First-principles data

Crystal & Symmetry & System & Theory & Remark & Result \\
\hline
Ag2HgGeSe2Te2 & C2 & Ni substituting for Ag, 1 in 8 & r2SCAN+rVV10 & doubtful: the moment doesn't fit the electron count, so bands are partly filled on this k-mesh & theoretical gap between the highest occupied and lowest unoccupied levels 0.000 eV \\
intermetallic SrScPt$_2$In & I-4m2, No. 119 & V$_{\mathrm{Pt}}^{0}$ center, 25-atom simulation cell & r2SCAN+SOC & - & density of electronic states g(E) within roughly 0.4 eV on either side of the Fermi level 0.621 states/eV per atom \\
CrIr3 & Pm-3m & Ru substituting for Cr, 1 in 8 & PBEsol & doubtful & net spin magnetic moment per cell 9.738 Bohr magnetons \\
Hf$_2$ZrS$_4$Se$_2$ & - & Sc$_{\mathrm{Zr}}$ center in a sheet, site fraction 1/4 & r2SCAN & doubtful & substitution energy E$_{sub}$ 0.52 eV \\
intermetallic Mg$_2$PdAu$_6$(010) surface & C2/m, No. 12 & 7.9 Å slab & rev-vdW-DF2 & doubtful: it includes the strain energy of another functional's geometry & specific surface energy 1.38 J m-2 \\
intermetallic SrCa$_2$Ag$_9$ & C2/m, No. 12 & Ca$_{\mathrm{Ag}}^{0}$ center (site 1 of 3), 36-atom cell, chemical potentials of the pure elements & SevenNet-0 (machine-learned potential) & - & formation enthalpy 0.62 eV \\
BaMgS$_2$O$_8$ & R-3, No. 148 & V$_{\mathrm{S}}^{0}$ center, 48-atom cell, chemical potentials of the pure elements & r2SCAN+D3(BJ) & - & formation enthalpy 14.07 eV \\
ZrICl & C2/m, No. 12 & two-dimensional crystal, 1-layer slab & r2SCAN+D3(BJ) & - & E$_{vac}$ − E$_{CBM}$ 3.52 eV \\
LaFe$_2$PN & Cmcm, No. 63 & - & r2SCAN+rVV10 & - & mean atomic volume 13.3 Å^3/atom \\
chalcopyrite zinc germanium arsenide & - & W$_{\mathrm{Zn}}$ center, site fraction 1/8 & r2SCAN & - & substitution energy E$_{sub}$ 3.16 eV \\
intermetallic PdGa$_3$Sn(010) surface & P2$_1$/m, No. 11 & 5.8 Å slab & HSEsol & - & theoretical band gap E$_g$ 0.00 eV \\
indium gallium aluminum nitride InGa$_2$Al$_5$N$_8$ & P3m1, No. 156 & - & HSE06 & - & theoretical largest spacing between adjacent energy levels near the Fermi level 2.727 eV; theoretical gap between the highest occupied and lowest unoccupied levels 2.727 eV \\